Compound; Symmetry; Functional; Result
AgCu2PS4; No. 121; DFT-r2SCAN; "⟨V_Bader⟩(Ag) 20.4 Å^3; ⟨V_Bader⟩(Cu) 13.5 Å^3; ⟨V_Bader⟩(P) 11.3 Å^3; ⟨V_Bader⟩(S) 22.2 Å^3"
YHf2Ir2; No. 139; DFT-r2SCAN; volume per atom 21.6 A^3/atom
Ni4Rh5; No. 139; DFT-r2SCAN; "NN Ni–Rh separation 2.59 Å; Rh–Rh nearest-neighbor distance 2.59 Å"
Zr6ZnSn; Pm-3; DFT-r2SCAN; "Drude plasma energy ħΩ_p 3.37 eV; rms Fermi velocity ⟨v_F²⟩^(1/2) 3.04 ×10⁵ m/s; figure of merit ρ_0λ 14.6 ×10⁻¹⁶ Ω m²"
BaIrZn3; No. 74; DFT-r2SCAN; "V_zz at the Ba nucleus -2.29 ×10²¹ V/m²; electric field gradient asymmetry η at the barium nucleus 0.01; Ba quadrupolar coupling constant C_Q (absolute value) 13.1 MHz; frequency of the uppermost Ba NQR line 6.54 MHz"
Sr5Ca4; No. 139; DFT-r2SCAN; "V_zz at the Ca nucleus -0.09 ×10²¹ V/m²; electric field gradient asymmetry η at the calcium nucleus 0.84; Ca quadrupolar coupling constant C_Q (absolute value) 0.088 MHz; frequency of the uppermost Ca NQR line 0.017 MHz"
TiPd14Cu; No. 123; DFT-r2SCAN; "spectral width of the hyperbolic regime 0.00 eV; absorptive part ε_2 of the interband dielectric function averaged from 800 to 2500 nm 63"
V5NiRh4; No. 47; DFT-r2SCAN; "logarithmic volume derivative of the magnetic moment 5.84; K 222 GPa"
CsTl2PuI6; No. 146; r²SCAN+U; site-projected magnetic moment of Pu 4.93 Bohr magnetons
Tl2GaCrCl6; P-1; r²SCAN+U+rVV10; "E_hull 68 meV per atom; theoretical density 4.78 g/cm3; formation energy per atom including spin-orbit coupling -1.150 eV/atom"
Sr5YIn6; No. 71; DFT-r2SCAN; "absorptive part of the interband relative permittivity at 0.5 eV 72; absorptive part of the interband relative permittivity at 0.75 eV 39; absorptive part of the interband relative permittivity at 1 eV 28; absorptive part of the interband relative permittivity at 1.25 eV 21; absorptive part of the interband relative permittivity at 1.5 eV 21; absorptive part of the interband relative permittivity at 2 eV 16"
Ca3Zn3Al2; No. 62; DFT-r2SCAN; "NN Zn–Al separation 2.50 Å; NN Ca–Zn separation 3.05 Å"
ScCr2B2; No. 139; DFT-r2SCAN; formation energy from the elements -0.42 eV/atom
Hf7B4C4; No. 71; DFT-r2SCAN; volume per atom 12.2 A^3/atom
Hf2IrCu; P21/m; DFT-r2SCAN; "σ_abs/V for a small spherical nanoparticle in water at λ = 400–700 nm 15 μm²/μm³; σ_abs/V for a small spherical nanoparticle in water at λ = 700–1350 nm 5.0 μm²/μm³"
YAuGa3; I4mm; DFT-r2SCAN; "⟨V_Bader⟩(Y) 16.6 Å^3; ⟨V_Bader⟩(Au) 26.2 Å^3; ⟨V_Bader⟩(Ga) 17.6 Å^3"
C18H28MnN6O2S2; No. 2; DFT-HSE06; computed direct band gap 4.17 eV
Sr3CrN3; Cmcm; DFT-r2SCAN; computed band gap E_g 0.36 eV
KFePO4; No. 14; r²SCAN+U; hole effective mass along c 29 mₑ
CsRbCa2Sb2; No. 99; r²SCAN+rVV10; energy separation ΔE to the next valence band 0.00 eV
La2Sc3Ge4; No. 14; DFT-r2SCAN; N(E_F) 0.61 per eV per atom
MgZr2TiN; No. 123; DFT-r2SCAN; "wavelength of the reflectance dip 570 nm; reflectance R(λ_dip) 48 %"
struvite-type RbMgAsO4·6H2O; -; r²SCAN+rVV10; conduction-band effective mass 0.51 mₑ
La2Pt3GaSn4; P-4m2; DFT-r2SCAN; "σ_abs/V for a small spherical nanoparticle in water at λ = 400–700 nm 17 μm²/μm³; σ_abs/V for a small spherical nanoparticle in water at λ = 700–1350 nm 6.3 μm²/μm³"